Within r2SCAN+rVV10, tetragonal (P42/nmc) ZrO2 with Gd on 18.8% of the cation sites and compensating vacancies on 4.69% of the O sites (stress-free, one quasi-random Zr26Gd6O61 cell) (remark: nearer to cubic than to tetragonal) is found to have a mean atomic charge of Gd from Bader analysis of 2.22 e, a mean atomic charge of Zr from Bader analysis of 2.69 e and a mean atomic charge of O from Bader analysis of -1.36 e.
Within harmonic transition-state theory on rev-vdW-DF2, cyclopentadiene dehydrogenation (C5H6* → C5H5* + H*) on Al/Sc-terminated Al3Sc(111) (remark: this method missed its lab check on barriers) is found to have a base-10 logarithm of the forward reaction rate constant in s⁻¹ at 200 °C of 11.1, a base-10 logarithm of the forward reaction rate constant in s⁻¹ at 300 °C of 11.5, a base-10 logarithm of the forward reaction rate constant in s⁻¹ at 400 °C of 11.7, a common logarithm of the rate constant of the back reaction in s⁻¹ per site, at 300 °C and unit coverages of 2.4 and a base-10 logarithm of the reactive sticking coefficient at 300 °C of 0.0.
Sn_Al substitutional defect at the 180° DW on (10-10) in wz-AlN (inversion domain boundary of zigzag IDB* type, charge state +1, wall area per defect 93 Å², wall advancing as a flat plane) was studied in HSE06 on r2SCAN+rVV10 geometries (remark: not checked against measurements; uncorrected for its images' field, which can attract the wall), where its barrier to the wall stepping through the defect in the more favorable direction equals 2.954 eV, its energy barrier for the domain wall to step through the defect in the harder direction equals 3.042 eV, its overall DW propagation barrier across the defect site (easier direction) equals 3.173 eV and its overall migration barrier of the domain wall past the defect in the harder direction equals 3.187 eV.
Within r2SCAN meta-GGA, an In atom (bonded to 6 O; 2.57 Å from the defect) at interstitial H (charge -1; as a hydroxyl; nearest metals In at 2.6 Å, In at 2.6 Å, Ga at 2.7 Å, Ga at 2.8 Å and In at 2.8 Å) in low-density non-crystalline InGaZnO4 (mass density 5.24 g/cm³) (remark: such values missed their lab check, which had only other elements; a learned potential made the glass; metals trap two of the electrons, and in HSE06 such forms are almost never as stable as charge +1; the sign means little, as η is near 1) is found to have a ¹¹⁵In C_Q of -238 MHz and an EFG tensor asymmetry of 0.98.